SnTi3Si4S16 (space group I-4m2, no. 119) by PBE+D3(BJ) (remark: doubtful: the cell and its end members may not have kept one structure) → energy of mixing from SnSiS4 and TiSiS4 in the P-4m2 structure 2.186 meV/atom
Sn3TiSi4S16 (space group I-4m2, no. 119) by PBE0 (remark: doubtful: it includes the strain energy of another functional's geometry) → energy of mixing from SnSiS4 and TiSiS4 in the P-4m2 structure 1.869 meV/atom